Calculated properties

1. W3MoO12 (I4mm), -1.2% uniaxial deformation along [100]: DFT (PBEsol) (remark: doubtful) extinction coefficient at 589 nm 0.515
2. Ca3In3Sn2VO14 (P321): r2SCAN meta-GGA (remark: doubtful) extinction coefficient at 589 nm 0.162
3. In5GaP3Sb3 (Pmm2): SCAN0 (remark: doubtful) extinction coefficient at 589 nm 0.368
4. TaW5Mo4 (P4/mmm), +3% biaxial strain in the (001) plane: r2SCAN meta-GGA (remark: doubtful: two programs disagree under PBEsol) extinction coefficient at 589 nm 3.573, extinction coefficient at 193 nm 3.207
5. Au2CdGeS4 (Pmn21): PBE0 (remark: doubtful) extinction coefficient at 589 nm 0.000
6. In5GaAs3Sb3 (Pmm2), +0.75% equibiaxial strain in (100): DFT (PBEsol) (remark: doubtful) extinction coefficient at 589 nm 1.657
7. CrRuFeAl (F-43m): DFT (PBEsol) (remark: doubtful: two programs disagree under PBEsol) extinction coefficient at 589 nm 4.900, extinction coefficient at 193 nm 1.822
8. In4Ga3AlP8 (P-4m2): r2SCAN meta-GGA (remark: doubtful) extinction coefficient at 589 nm 0.184, 193 nm refractive index 1.427
9. InGa3PSb3 (Amm2), -1.5% equibiaxial strain in (100): DFT (PBEsol) (remark: doubtful) extinction coefficient at 589 nm 1.617
10. Pb4SSe2Te (Cccm): r2SCAN meta-GGA (remark: doubtful) extinction coefficient at 589 nm 1.886
11. In4AlP4Sb (Imm2), -1.5% equibiaxial strain in (001): HSE06 hybrid DFT (remark: doubtful) extinction coefficient at 589 nm 0.249
12. molybdenum disulfide (P-6m2): B3PW91 (remark: doubtful) extinction coefficient at 589 nm 0.000